First-principles data

Task: estimate the HSE06 on r2SCAN geometries result for an O atom (bonded to 1 In, 1 Ga and 1 Zn; 3.44 Å from the defect) at interstitial H (charge +1; as a hydroxyl; nearest metals Zn at 2.4 Å, Zn at 2.5 Å, In at 2.6 Å, Ga at 2.9 Å and In at 3.0 Å) in amorphous InGaZnO4 (cooled at 3 K/ps) (remark: such values missed their lab check; a learned potential made the glass; includes a lasting rearrangement of the glass).
Answer: ¹⁷O quadrupolar coupling constant C_Q 4.28 MHz